{"compound": "Al6SbPAs4", "space_group": "Cm, monoclinic", "method": "GFN1-xTB (tight binding)", "G_VRH [GPa]": 28.15, "Young's modulus (Voigt–Reuss–Hill average) [GPa]": 74.28, "ω_max(Γ) of the simulation cell [cm^-1]": 408.1, "Poisson's ratio (Voigt–Reuss–Hill average)": 0.320, "estimated Vickers hardness (empirical correlation) [GPa]": 4.250, "polycrystalline longitudinal sound velocity [km s⁻¹]": 5.254}
{"compound": "InGa6P7", "space_group": "R3", "method": "MACE-MPA-0 (machine-learned potential)", "G_VRH [GPa]": 40.83, "Young's modulus (Voigt–Reuss–Hill average) [GPa]": 104.4, "stiffness matrix element C11 [GPa]": 137.5, "stiffness matrix element C12 [GPa]": 51.73, "stiffness matrix element C13 [GPa]": 46.11, "stiffness matrix element C33 [GPa]": 144.1}
{"compound": "Ca2PtSi", "space_group": "P21/m", "method": "PET-OMAD-S (machine-learned potential)", "G_VRH [GPa]": 22.66, "Young's modulus (Voigt–Reuss–Hill average) [GPa]": 60.02, "Poisson's ratio (Voigt–Reuss–Hill average)": 0.324, "polycrystalline longitudinal sound velocity [km s⁻¹]": 4.047, "transverse elastic wave velocity in the polycrystal [km s⁻¹]": 2.065, "Debye temperature ΘD from the average sound velocity [K]": 239.8}
{"compound": "ordered Zr0.5Ti0.5SSe", "space_group": "P2/m, monoclinic", "method": "HSE06+D3(BJ)", "G_VRH [GPa]": 35.56, "Young's modulus (Voigt–Reuss–Hill average) [GPa]": 85.19, "Poisson's ratio (Voigt–Reuss–Hill average)": 0.198}